According to DFT-r2SCAN, BaNd2NiO5 (Immm) (remark: 4f moments left out) has a magnetic moment per atom of 0.0 μ_B/atom. According to DFT-r2SCAN, TaCa<sub>2</sub>K<sub>3</sub>O<sub>6</sub> (C2/m) has a magnetic moment per atom of 0.0 μ_B/atom. According to r2SCAN+rVV10, Zr<sub>4</sub>Rh<sub>2</sub>Te<sub>13</sub> (C2/m) has a magnetic moment per atom of 0.0 μ_B/atom. At the r2SCAN+rVV10 level, SeF4 (P212121) shows a magnetic moment per atom of 0.0 μ_B/atom.